compound	space group	system	measured	method	result
wurtzite HgTe	P63mc	-	HgTe (4-coordinated): bulk modulus = 42.3 GPa	DFT (r2SCAN)	incompressibility 40 GPa
Ba2LaSbO6	R-3	+2% biaxial strain in the (0001) plane	-	DFT (PBE)	strain-induced change in total energy 7.935 meV atom⁻¹; average of the two in-plane principal stresses (tension taken as positive) 3.810 GPa
S4 Se4 Sn3 Ti1	Cm	-	-	SCAN	CBM effective mass 0.49 m_0
La2ScAlO6	R-3	-	-	hybrid DFT (HSE06)	computed E_gap 6.19 eV
Ge1 Sb2 Se4	-	2D form	-	DFT (PBE)	mean nearest-neighbour distance 2.788 Å; geometric thickness (center to center of the outermost atoms) 10.56 Å; lattice parameter a 4.011 Å; first-shell ⟨d⟩ at the Se site 2.920 Å
ordered Zr0.5Hf0.5O2	P4/mmm	-	-	DFT (PBEsol)	cell volume per atom 10.7 A^3/atom
lanthanum silver oxide (LaAgO2)	R-3m	at a pressure of 10 GPa	-	DFT (PBEsol)	total (electronic + ionic) dielectric constant 10.4
TlSe-type In0.5Ga0.5Se	I4/mcm	-1.5% biaxial strain parallel to (110)	-	DFT (PBEsol)	strain-induced change in total energy 2.765 meV atom⁻¹; average of the two in-plane principal stresses (tension taken as positive) -1.163 GPa